TASK predicts that Sc2ZnSe4 spinel has a calculated excess of the least direct gap over the band gap in TASK of 0.00 eV.
TASK predicts that In2Ba3O5Cl2 (I4/mmm, No. 139) has a calculated excess of the least direct gap over the band gap in TASK of 0.82 eV.
TASK predicts that KOCN (Ima2, No. 46) has a calculated excess of the least direct gap over the band gap in TASK of 0.08 eV.
TASK predicts that Sr3Si2As4 (C2/c, No. 15) has a calculated excess of the least direct gap over the band gap in TASK of 0.04 eV.
TASK predicts that Ba2ZnGe2O7 (P-421m) has a calculated excess of the least direct gap over the band gap in TASK of 0.21 eV.